With PBE0-D3(BJ)/SMD//B3LYP-D4, we obtain for the aqueous cleavage of the Si-N bond of SiF2-NH in the ring SiF2NH(SiH2NH)3 (a cluster model of silicon nitride) by water (3 further explicit waters, in pure water, associative path) (remark: this method missed its lab check; ωB97M-V's Si-N barriers are far below those from measured etch rates) a Gibbs free energy barrier at 25 °C (largest rise from the reactants or any preceding minimum) of 41.4 kJ/mol and a log10 of the pseudo-first-order Eyring rate constant per bond in s⁻¹ at 25 °C in pure water of 5.5.

Calculations on the step Ru(acac)3* → Ru(acac)2* + acac* on the (101̄5) face of ruthenium precovered by 5.9 NH adsorbates per nm² (1.69 nm² cell, acac: acetylacetonate) with harmonic transition-state theory on optB88-vdW//rev-vdW-DF2 (remark: the same calculation in rev-vdW-DF2 missed its lab check on clean surfaces' barriers; the layer rearranges into a higher form than its reference, and a lower one may exist; the search may have missed a lower arrangement of the layer; may be too fast, as any rise to the separated fragments isn't counted) yield a log10 of the rate constant of the forward reaction in s⁻¹ at 200 °C of 9.5, a log10 of the rate constant of the forward reaction in s⁻¹ at 300 °C of 10.1, a log10 of the rate constant of the forward reaction in s⁻¹ at 400 °C of 10.6 and a log10 of the reactive uptake coefficient at 300 °C, excluding site blocking by the layer of 0.0.